Calculated properties

compound, symmetry, theory, result
CoPtFe5, R3m, EAM (force field), lowest optical phonon at the zone centre (negative if imaginary) 35.90 cm⁻¹
GaAl₃P₄, No. 215, DFT-PBEsol, lowest optical phonon at the zone centre (negative if imaginary) 113.8 cm⁻¹; mean electronic relative permittivity 8.893; long-wavelength refractive index (mean over directions) 2.982; birefringence (extraordinary less ordinary index) 0.000
Ir₄Pt₆Ni₂CuAu₃, No. 1, MACE-MPA-0 (machine-learned potential), lowest optical phonon at the zone centre (negative if imaginary) 50.33 cm⁻¹
NbNi₅, No. 12, PET-OMat-S (machine-learned potential), lowest optical phonon at the zone centre (negative if imaginary) 152.2 cm⁻¹
SnHBr3, P63, MACE-MPA-0+D3(BJ) (machine-learned potential), lowest optical phonon at the zone centre (negative if imaginary) 39.73 cm⁻¹
Zn₂LaBiO₆, No. 148, MACE-MPA-0+D3(BJ) (machine-learned potential), lowest optical phonon at the zone centre (negative if imaginary) 63.85 cm⁻¹
SnSi₃S₈, No. 5, MACE-MPA-0 (machine-learned potential), lowest optical phonon at the zone centre (negative if imaginary) 75.39 cm⁻¹
RhCu₇, No. 187, GFN1-xTB (tight binding), lowest optical phonon at the zone centre (negative if imaginary) -43.04 cm⁻¹